When a neutral F vacancy in CsNaPbF6 in P312 (27-atom cell) is calculated with AM05, the calculated gap between the highest occupied and lowest unoccupied levels is 0.386 eV.
We ran AM05 on a Hg-on-Cu substitution in černýite (copper cadmium tin sulfide) (1/8 substitution) and found that its calculated gap between the highest occupied and lowest unoccupied levels is 0.000 eV.
We ran SCAN+rVV10 on an As-on-Cu substitution in anti-ReO3 copper(I) nitride (1/24 substitution) and found that its calculated gap between the highest occupied and lowest unoccupied levels is 0.000 eV.
We ran DFT (LDA) on an Ir-on-Pt substitution in YPt2B in P3212 (1/18 substitution) and found that its calculated gap between the highest occupied and lowest unoccupied levels is 0.000 eV.
We ran HSE06+D3(BJ) on a Sb-on-S substitution (site 3 of 3) in TiPtS3Se in P3m1 (1/12 substitution) and found that its calculated gap between the highest occupied and lowest unoccupied levels is 0.000 eV.
When a neutral Te interstitial in KCuTe in P63/mmc (24-atom cell) is calculated with HSE03, the calculated gap between the highest occupied and lowest unoccupied levels is 0.705 eV.
We ran DFT (LDA) on a Te-on-Se substitution (site 3 of 4) in GeSb4Se7 in P-3m1 (1/28 substitution) and found that its calculated gap between the highest occupied and lowest unoccupied levels is 0.035 eV.
We ran DFT-HSE06 on a Na-on-Mg substitution in MgPd3O6 in Cmmm (1/4 substitution) and found that its calculated gap between the highest occupied and lowest unoccupied levels is 0.000 eV.
When a P-on-Ga substitution in hexagonal InGaO3 (with 25% phosphorus) is calculated with DFT-HSE06, the calculated gap between the highest occupied and lowest unoccupied levels is 0.397 eV.
When the neutral In self-interstitial in InGa2B2As5 in Cm (30-atom supercell) is calculated with DFT-PBEsol, the calculated gap between the highest occupied and lowest unoccupied levels is 0.000 eV.
We ran DFT-r2SCAN on In5GaP4Sb2 in P3m1 and found that its calculated gap between the highest occupied and lowest unoccupied levels is 0.000 eV.
We ran DD-RSH-CAM on a Zn-on-B substitution in LiBaBO3 in P21/c (with 25% zinc) and found that its calculated gap between the highest occupied and lowest unoccupied levels is 4.212 eV, its total spin moment per cell is 1 μB and its largest single-site spin moment (m_max) is 0.668 μB.
We ran SCAN+rVV10 on a Bi-on-Te substitution (site 1 of 3) in Cd4Hg4S5Te3 in Pm (1/6 substitution) (remark: doubtful: the moment doesn't fit the electron count, so bands are partly filled on this k-mesh) and found that its calculated gap between the highest occupied and lowest unoccupied levels is 0.000 eV.
We ran DFT-r2SCAN on Sr2HgPBi in P-1 and found that its calculated gap between the highest occupied and lowest unoccupied levels is 0.034 eV.
We ran DFT-HSE06 on a neutral S-on-Mo antisite (site 1 of 4) in Mo2STe3 in Pmm2 (24-atom supercell) (remark: doubtful: a hybrid seldom loses a moment, so this one has probably kept a false state from its start) and found that its calculated gap between the highest occupied and lowest unoccupied levels is 0.000 eV, its total spin moment per cell is 0.000 μB and its largest single-site spin moment (m_max) is 0.001 μB.
When a neutral Br vacancy (next to 2 Ca and 1 Hg) in Ca2HgBr6 in C2/m (27-atom supercell) is calculated with rVV10 (remark: doubtful), the calculated gap between the highest occupied and lowest unoccupied levels is 0.000 eV.